{"compound": "elemental ruthenium", "space_group": "P63/mmc", "system": "exchange of a solute Mg atom with a neighboring Ru vacancy, hop length 2.7 Å, hop vector (1, 1, 0) in units of the lattice vectors a, b, c", "method": "PBEsol", "remark": "not checked against measurements", "energy barrier [eV]": 0.78}